{"compound": "Sr₂TiSnO₆ (strontium titanium tin oxide)", "space_group": "#25", "system": "at p = 2.5 GPa", "method": "DFT (PBEsol)", "cell length a [Å]": 3.963, "unit-cell edge length b [Å]": 7.886, "unit cell dimension c [Å]": 3.982, "ρ_calc [g/cm³]": 5.840, "nearest-neighbor distance averaged over all atoms [Å]": 2.087, "minimum distance from Sn to its nearest neighbors [Å]": 1.982}